Computed values

PBE+U run on intermetallic Ca₃EuBi₁₆ (No. 44) finished: magnetic moment = 0.35 μB/atom
rMS-RPBEl run on yttrium manganese lead silicide YMn₂PbSi (No. 107), in the YMn₂GeSi lattice finished: magnetic moment = 0.74 μB/atom